Computed values

ZnTe, +1.12% shear strain between [110] and [001] by bond-order (force field) -> ΔE vs. the undeformed cell 0.284 meV/atom, stress in shear 0.296 GPa
orthorhombic MoRu3Ni2 [Amm2, orthorhombic], +2% uniaxial strain along [100], other dimensions held by MACE-MPA-0 (machine-learned potential) -> ΔE vs. the undeformed cell 7.403 meV/atom, longitudinal stress in uniaxial tension (+) or compression (−) 8.637 GPa
monoclinic W2Co2NiRh [C2, monoclinic], +0.8% biaxial strain in the (001) plane by PET-OMAD-S (machine-learned potential) -> ΔE vs. the undeformed cell 2.532 meV/atom, mean biaxial stress (tension positive) 3.994 GPa
monoclinic Sr2MnWO6 [P2_1/c, monoclinic], +1.6% biaxial strain in the (100) plane by CHGNet 0.3.0 (machine-learned potential) (remark: not the ground state) -> ΔE vs. the undeformed cell 3.214 meV/atom, mean biaxial stress (tension positive) 2.371 GPa
PbBPO5 [P3121], +2.4% biaxial strain in the (10-10) plane by PET-OMat-S (machine-learned potential) -> ΔE vs. the undeformed cell 7.488 meV/atom, mean biaxial stress (tension positive) 3.929 GPa
orthorhombic LiCN [Pnma, orthorhombic], +3.6% shear strain between [001] and [010] by PBEsol -> ΔE vs. the undeformed cell 0.182 meV/atom, stress in shear 0.095 GPa
trigonal In5GaP6 [P3m1, trigonal], +1% biaxial strain in the (0001) plane by PBEsol -> ΔE vs. the undeformed cell 2.160 meV/atom, mean biaxial stress (tension positive) 1.394 GPa
monoclinic Lu2AlNbO7 [Cm, monoclinic], +1.6% biaxial strain in the (001) plane, other dimensions held by r2SCAN -> ΔE vs. the undeformed cell 6.230 meV/atom, mean biaxial stress (tension positive) 4.875 GPa
monoclinic Sc2GeO5 [C2/c, monoclinic], +1% uniaxial strain along [010] by SG4 -> ΔE vs. the undeformed cell 0.620 meV/atom, longitudinal stress in uniaxial tension (+) or compression (−) 1.750 GPa
orthorhombic La3NbO7 [Cmcm, orthorhombic], +1.2% shear strain between [001] and [100] by SevenNet-l3i5 (machine-learned potential) -> ΔE vs. the undeformed cell 0.531 meV/atom, stress in shear 0.930 GPa
orthorhombic Sc4N2Te3 [Pnma, orthorhombic], +3% uniaxial strain along [100] by r2SCAN+rVV10 -> ΔE vs. the undeformed cell 5.393 meV/atom, longitudinal stress in uniaxial tension (+) or compression (−) 2.555 GPa
monoclinic Co3PtNi2 [P2/m, monoclinic], +0.75% uniaxial strain along [010] by EAM (force field) -> ΔE vs. the undeformed cell 0.305 meV/atom, longitudinal stress in uniaxial tension (+) or compression (−) 1.143 GPa
rock-salt SrO [Fm-3m], +2% biaxial strain in the (110) plane by SCAN -> ΔE vs. the undeformed cell 8.049 meV/atom, mean biaxial stress (tension positive) 3.682 GPa
TiV3O8 [Pm], +1.2% shear strain between [100] and [010] by MACE-MPA-0 (machine-learned potential) -> ΔE vs. the undeformed cell 0.141 meV/atom, stress in shear 0.220 GPa
tetragonal Mo5Ni4 [I4/mmm, tetragonal], +2% uniaxial strain along [110], other dimensions held by PET-OMat-S (machine-learned potential) -> ΔE vs. the undeformed cell 4.628 meV/atom, longitudinal stress in uniaxial tension (+) or compression (−) 5.355 GPa
Ga2O3 [Pnma], +2.25% uniaxial strain along [100] by PET-OMat-S+D3(BJ) (machine-learned potential) -> ΔE vs. the undeformed cell 4.595 meV/atom, longitudinal stress in uniaxial tension (+) or compression (−) 5.526 GPa
cubic SnTe2 [Pa-3, cubic], -3% biaxial strain in the (111) plane by r2SCAN -> ΔE vs. the undeformed cell 3.892 meV/atom, mean biaxial stress (tension positive) -0.577 GPa
cubic Nb6MnMg [Pm-3, cubic], -2.4% uniaxial strain along [111], other dimensions held by MACE-MPA-0 (machine-learned potential) -> ΔE vs. the undeformed cell 6.020 meV/atom, longitudinal stress in uniaxial tension (+) or compression (−) -4.495 GPa
tetragonal Hf5Os4Co [P4/mmm, tetragonal], -1.5% biaxial strain in the (001) plane by SevenNet-l3i5 (machine-learned potential) -> ΔE vs. the undeformed cell 4.354 meV/atom, mean biaxial stress (tension positive) -2.762 GPa
orthorhombic BaGa2B2O7 [Cmcm, orthorhombic], -4.5% biaxial strain in the (001) plane, other dimensions held by r2SCAN -> ΔE vs. the undeformed cell 46.72 meV/atom, mean biaxial stress (tension positive) -14.26 GPa
tetragonal Cu3AgIn5 [I-4m2, tetragonal], +1.5% shear strain between [001] and [100] by PET-OMat-S (machine-learned potential) -> ΔE vs. the undeformed cell 0.237 meV/atom, stress in shear 0.249 GPa
orthorhombic In7GaP2As6 [Pmm2, orthorhombic], +1% biaxial strain in the (001) plane by PET-OMat-S (machine-learned potential) -> ΔE vs. the undeformed cell 1.289 meV/atom, mean biaxial stress (tension positive) 0.730 GPa
Au2Co2TeO6 [C2/m], +4.5% biaxial strain in the (010) plane by CHGNet 0.3.0 (machine-learned potential) -> ΔE vs. the undeformed cell 20.61 meV/atom, mean biaxial stress (tension positive) 4.847 GPa
SiO2 [Fd-3m], +4.5% uniaxial strain along [111], other dimensions held by non-SCC DFTB (tight binding) -> ΔE vs. the undeformed cell 26.85 meV/atom, longitudinal stress in uniaxial tension (+) or compression (−) 11.55 GPa